Computed values

At the r2SCAN meta-GGA level, orthorhombic V2WSi6 in C222 (-1% uniaxial strain along [001]) shows an average volume per atom of 13 Å^3/atom. According to DFT (PBEsol), minium (Pb3O4) has a direction-averaged hole mass m_h (harmonic mean) of 1.067 mₑ. At the HSE06 hybrid DFT level, monoclinic Rh2BiAsS2 in P2_1 shows an avg. NN distance at the Rh site (6 neighbors) of 2.493 Å. At the rVV10 level, monoclinic C4H8CuN2O4 in P2_1/c (at 2 GPa) shows a magnetic moment of 0.1 μB/atom.